SnGe₃ (11-20) (R-3), 10.3 Å thick layer by r2SCAN+rVV10 (remark: doubtful: it includes the strain energy of another functional's geometry) -> surface energy 0.84 J/m2
NbNi₄P₂ (001) (P4₂/mnm), 8.8 Å thick layer by DFT (r2SCAN) -> surface energy 2.21 J/m2
Ca₃Ag₂ (100) (P4/mbm), 12.0 Å thick layer by DFT (r2SCAN) -> surface energy 0.69 J/m2
AgInSe₂ (11-20) (R3m), 8.6 Å thick layer by DFT (PBEsol) -> surface energy 0.23 J/m2
BaRh₂B₂ (101) (I4/mmm), 11.0 Å thick layer by rev-vdW-DF2 (remark: doubtful: it includes the strain energy of another functional's geometry) -> surface energy 1.64 J/m2
CoNi₃Cu₂ (110) (P4mm), 5.2 Å thick layer by r2SCAN+rVV10 (remark: doubtful: it includes the strain energy of another functional's geometry) -> surface energy 2.54 J/m2
perovskite BiInO₃ (100) (Pna2₁), 11.9 Å thick layer by DFT (r2SCAN) -> surface energy 0.92 J/m2
Pb₄SnSe₅ (100) (C2/m), 18.6 Å thick layer by DFT (PBEsol) -> surface energy 0.44 J/m2